Computed values

With transition-state theory on optB88-vdW//r2SCAN+rVV10, we obtain for MoOCl4 adsorbed on a full inhibitor layer of aniline (bound by aniline → C6H6N* + ½ H2; 2.7 per nm²), less one molecule per cell, on clean tungsten (110) surface (A = 1.48 nm² per cell) (remark: not checked against measurements; with estimated vibrations) a Arrhenius activation energy of molecular desorption (400 °C) of 5.37 eV, a log10 of the rate constant of molecular desorption in s⁻¹ (250 °C) of -33.9, a log10 of the rate constant of molecular desorption in s⁻¹ (400 °C) of -22.3 and a log10 of the rate constant of molecular desorption in s⁻¹ (550 °C) of -15.0.
Calculations on the reaction Si(NCO)4 → Si(NCO)3* + NCO* at a full inhibitor layer of butanethiol (bound by BuSH → C4H9S* + ½ H2; 5.9 per nm²) on clean molybdenum (110) surface (in-plane cell area 1.54 nm², pressure of the gas 10 Pa) with transition-state theory on r2SCAN+rVV10 (remark: not checked against measurements; from a constrained structure, not a true saddle; the inhibitors move aside, over an unknown barrier; the top may be a constrained point on the way into the layer; with estimated vibrations) yield a log10 of the net rate per site in s⁻¹, ignoring competing reactions (150 °C) of -35.6, a log10 of the net rate per site in s⁻¹, ignoring competing reactions (250 °C) of -30.0 and a log10 of the net rate per site in s⁻¹, ignoring competing reactions (350 °C) of -26.2.
Calculations on the reaction Mo(C6H6)2 → Mo(C6H6)* + C6H6* on clean copper (111) surface (A = 0.88 nm² per cell) with r2SCAN+rVV10 (remark: not checked against measurements; a structure isn't fully relaxed) yield a reaction energy (from the separated reactants to the adsorbed products) of -1.03 eV.
Calculations on tricarbonyl(trimethylenemethane)ruthenium adsorbed on a full inhibitor layer of 2,2,6,6-tetramethyl-3,5-heptanedione (enol) (bound by Hthd → C11H19O2* + ½ H2; 1.7 per nm²), less one molecule per cell, on bare TiN(100) slab (A = 1.78 nm² per cell) with transition-state theory on r2SCAN+rVV10 (remark: not checked against measurements; its electronic state is in doubt; with estimated vibrations) yield a Arrhenius activation energy of molecular desorption (250 °C) of 1.51 eV, a log10 of the prefactor of molecular desorption in s⁻¹ (250 °C) of 19.7, a log10 of the rate constant of molecular desorption in s⁻¹ (150 °C) of 1.6, a log10 of the rate constant of molecular desorption in s⁻¹ (250 °C) of 5.1 and a log10 of the rate constant of molecular desorption in s⁻¹ (350 °C) of 7.4.
Calculations on bis(N,N'-diisopropylacetamidinato)manganese adsorbed on a full inhibitor layer of (dimethylamino)trimethylsilane (bound by SiMe3(NMe2) + H* → SiC3H9* + C2H7N; 2.8 per nm²) on amorphous SiO2 with 4.1×10¹⁴ OH/cm² (A = 1.45 nm² per cell) with ωB97M-V//r2SCAN+rVV10 (remark: not checked against measurements; one patch of a glass that a learned potential made; the slab has a lower form) yield a molecular adsorption energy (negative if bound) of -1.07 eV.
Calculations on the reaction Ru(chd)(CO)2* + H2 → RuH(CO)2(chd·H)* (and then RuC8H10O2 leaves to the gas) on a-Ta2O5:OH (4.7 per nm²) with Ru(chd)(CO)2* from the Ru(chd)(CO)3 → Ru(chd)(CO)2* + CO step (in-plane cell area 1.27 nm², pressure of the gas 10 Pa) with transition-state theory on optB88-vdW//r2SCAN+rVV10 (remark: not checked against measurements; a higher saddle may lie on the way; a lower path may exist; an upper limit; one patch of a glass that a learned potential made; the precursor's own reaction is doubtful; the saddle may be that of another motion; the slab has a lower form) yield a log10 of the net rate per site in s⁻¹, ignoring competing reactions (150 °C) of -5.4, a log10 of the net rate per site in s⁻¹, ignoring competing reactions (250 °C) of -3.7, a log10 of the net rate per site in s⁻¹, ignoring competing reactions (350 °C) of -2.5 and a log10 of the net rate per site in s⁻¹, ignoring competing reactions (450 °C) of -1.6.
With HSE06-D3(BJ)//r2SCAN+rVV10, we obtain for the reaction [C8H17O3P]H* + Hf(NMe2)4 → [C8H17O3P]Hf(NMe2)3* + HNMe2 (Hf(NMe2)4 = tetrakis(dimethylamido)hafnium) at a full inhibitor layer of octylphosphonic acid (bound by OctPO3H2 + OH* → PC8H17O3* + H* + H2O; 5.0 per nm²), less one molecule per cell, on amorphous HfO2 with 6.7×10¹⁴ OH/cm² (A = 1.19 nm² per cell) (remark: not checked against measurements; from a constrained structure, not a true saddle; one patch of a glass that a learned potential made; the reference layer relaxed to a lower form) a transition-state energy (relative to the separated reactants) of 3.98 eV and an activation barrier (from the adsorbed state) of 4.73 eV.
Calculations on the reaction C8H17S* + H2 → OctSH + H* at a full inhibitor layer of 1-octanethiol (bound by OctSH → C8H17S* + ½ H2; 5.7 per nm²) on bare Ru(0001) (1.57 nm² cell) with rev-vdW-DF2//r2SCAN+rVV10 (remark: r2SCAN+rVV10 missed its lab check on layers' densities and losses) yield a reaction energy (from the separated reactants to the adsorbed products) of 0.64 eV, a reaction energy (from the separated reactants to the separated products) of 2.68 eV and a desorption energy of the gaseous product of 2.04 eV.
Calculations on the reaction [C6H5N]H* + Ru(EtCp)2 → [C6H5N]Ru(EtCp)* + EtCpH (Ru(EtCp)2 = bis(ethylcyclopentadienyl)ruthenium) at a full inhibitor layer of aniline (bound by aniline → C6H6N* + H*; 2.7 per nm²) on bare amorphous Al2O3 (1.11 nm² cell, gas at 10 Pa) with transition-state theory on r2SCAN+rVV10 (remark: not checked against measurements; one patch of a glass that a learned potential made; the separated products may be too high; with estimated vibrations) yield a Arrhenius activation energy of desorption of the gaseous product (250 °C) of 0.79 eV, a log10 of the prefactor of desorption of the gaseous product in s⁻¹ (250 °C) of 17.9 and a log10 of the rate constant of desorption of the gaseous product in s⁻¹ (250 °C) of 10.3.
Calculations on H2 adsorbed on hydroxylated monoclinic ZrO2(-111), with 4.5 bridging OH per nm², carrying the product of Mo(PhEt)2 → Mo(PhEt)* + PhEt (1.33 nm² cell) with transition-state theory on optB88-vdW//r2SCAN+rVV10 (remark: not checked against measurements; the precursor's own reaction is doubtful) yield a Arrhenius activation energy of molecular desorption (250 °C) of 0.11 eV, a log10 of the rate constant of molecular desorption in s⁻¹ (150 °C) of 12.6, a log10 of the rate constant of molecular desorption in s⁻¹ (250 °C) of 12.8, a log10 of the rate constant of molecular desorption in s⁻¹ (350 °C) of 13.0 and a log10 of the rate constant of molecular desorption in s⁻¹ (450 °C) of 13.1.
With transition-state theory on r2SCAN+rVV10, we obtain for the reaction CoCp2 → Co(C5H5)* + C5H5* (CoCp2 = bis(cyclopentadienyl)cobalt) at a full inhibitor layer of acetic acid (bound by AcOH → C2H3O2* + ½ H2; 6.8 per nm²) on clean cobalt (0001) surface (in-plane cell area 1.47 nm², pressure of the gas 10 Pa) (remark: not checked against measurements; a structure isn't fully relaxed; a surface atom is drawn up, over an unknown barrier; from a constrained structure, not a true saddle; the final products' energy is unknown; with estimated vibrations) a log10 of the net rate per site in s⁻¹, ignoring competing reactions (150 °C) of -45.2, a log10 of the net rate per site in s⁻¹, ignoring competing reactions (250 °C) of -36.8 and a log10 of the net rate per site in s⁻¹, ignoring competing reactions (350 °C) of -31.1.
Calculations on H2 adsorbed on Cu2O(100) with 5.6 bridging OH per nm² (a model of copper's native oxide), carrying the product of O-H* + Ru(EtCp)(dmpd) → O-Ru(EtCp)* + Hdmpd (A = 1.43 nm² per cell) with transition-state theory on optB88-vdW//r2SCAN+rVV10 (remark: not checked against measurements; the precursor's own reaction is doubtful) yield a log10 of the rate constant of molecular desorption in s⁻¹ (150 °C) of 12.8, a log10 of the rate constant of molecular desorption in s⁻¹ (250 °C) of 12.9, a log10 of the rate constant of molecular desorption in s⁻¹ (350 °C) of 12.9 and a log10 of the rate constant of molecular desorption in s⁻¹ (450 °C) of 12.9.
With transition-state theory on rev-vdW-DF2//r2SCAN+rVV10, we obtain for the reaction MoCl5 → MoCl4* + Cl* at a full inhibitor layer of aniline (bound by aniline + OH* → C6H6N* + H2O; 4.9 per nm²) on hydroxylated wurtzite ZnO(0001) (5.6 bridging OH/nm²) (in-plane cell area 1.44 nm², pressure of the gas 10 Pa) (remark: not checked against measurements; a structure isn't fully relaxed; from a constrained structure, not a true saddle; the adsorbed precursor is ionized, so this holds only at about one per cell; the polar slab has an unscreened field; with estimated vibrations) a log10 of the rate constant of the reaction from the adsorbed state in s⁻¹ (400 °C) of -41.1.
Calculations on the reaction RuEt(CO)2* + H2 → RuH(CO)2* + C2H6 on wurtzite CoO(0001) with 5.7 bridging OH per nm² (a model of cobalt's native oxide), carrying the product of O-H* + RuCpEt(CO)2 → O-RuEt(CO)2* + CpH (in-plane cell area 1.40 nm², pressure of the gas 10 Pa) with transition-state theory on optB88-vdW//r2SCAN+rVV10 (remark: not checked against measurements; a higher saddle may lie on the way; this method nearly closes the oxide's gap) yield a Arrhenius activation energy of the reaction from the adsorbed state (250 °C) of 0.97 eV, a log10 of the rate constant of the reaction from the adsorbed state in s⁻¹ (250 °C) of 1.2, a log10 of the reverse rate constant in s⁻¹ (250 °C) of -4.3 and a log10 of the reaction probability per collision (250 °C) of -11.9.
With transition-state theory on HSE06-D3(BJ)//r2SCAN+rVV10, we obtain for the reaction MoH2(C5H5)* + H2 → MoH3(C5H5)* + H* (with that H on an atom that held the fragment) on amorphous Si3N4 with 4.3 NH2 and 4.3 NH per nm², carrying the product of N-H* + MoCp2H2 → N-MoH2(C5H5)* + CpH (in-plane cell area 1.16 nm², pressure of the gas 10 Pa) (remark: not checked against measurements; includes a rearrangement of the surface; its edge-sharing tetrahedra may be unusually reactive; one patch of a glass that a learned potential made; the slab has a lower form) a Arrhenius activation energy of the reaction from the adsorbed state (250 °C) of 0.69 eV, a log10 of the rate constant of the reaction from the adsorbed state in s⁻¹ (250 °C) of 6.5 and a log10 of the forward rate per site in s⁻¹, ignoring the reverse reaction (250 °C) of -3.1.
With transition-state theory on r2SCAN+rVV10, we obtain for the reaction O-H* + HfCl4 → O-HfCl3* + HCl at a full inhibitor layer of trimethoxy(propyl)silane (bound by Si(nPr)(OMe)3 + H* → SiC5H13O2* + CH4O; 2.0 per nm²), less one molecule per cell, on amorphous WO3 with an OH density of 4.1 nm⁻², as a model of native W oxide (in-plane cell area 1.46 nm², pressure of the gas 10 Pa) (remark: not checked against measurements; one patch of a glass that a learned potential made; other bonds change too; with estimated vibrations) a Arrhenius activation energy of desorption of the gaseous product (250 °C) of 0.37 eV, a log10 of the prefactor of desorption of the gaseous product in s⁻¹ (250 °C) of 15.9 and a log10 of the rate constant of desorption of the gaseous product in s⁻¹ (250 °C) of 12.3.